Computed values

- antifluorite magnesium plumbide, +1% uniaxial strain parallel to [110]: PET-OMat-S (machine-learned potential) strain energy 0.453 meV per atom, tension-positive uniaxial stress 0.525 GPa
- TaRu3 in Pm-3m, +1% uniaxial strain parallel to [110]: vdW-DF-C09 (remark: doubtful: the k-mesh, or the interpolation on it, may be too coarse) strain energy 1.727 meV per atom, tension-positive uniaxial stress 3.732 GPa
- SnSi4C5 in I-4m2, (100) in-plane biaxial strain of -1.5%: PET-MAD-S 1.6 (machine-learned potential) strain energy 7.987 meV per atom, mean in-plane stress σ_∥ (positive = tensile) -7.651 GPa
- tin(IV) sulfide in Fd-3m, -1% uniaxial strain parallel to [110]: r2SCAN strain energy 0.583 meV per atom, tension-positive uniaxial stress -0.798 GPa